First-principles data

compound	space group	case	theory	remark	result	lab value
silicon phosphide	-	point defect Si_P⁰ (site 3 of 3) in a sheet, 36-atom cell	SCAN	doubtful	EA 4.94 eV	-
ordered CdS₀.₇₅Se₀.₂₅	P-43m	-	HSE06@PBE	-	calculated largest energy gap near the Fermi level 1.710 eV; calculated HOMO-LUMO gap 1.710 eV	-
monoclinic gallium(II) telluride	C2/m	2D slab, 2 layers	HSE06@PBE	-	ionization potential 5.20 eV	GaTe (C2/m): ionisation energy = 4.95 eV
ZrC	P63mc	Ga substituting for Zr (site 1 of 3), 1 in 18	r2SCAN	-	lattice parameter a 3.624 Å; c-axis length 17.11 Å; average of the 4 shortest interatomic distances from the doping site 2.133 Å; volume change per atom -1.143 %	-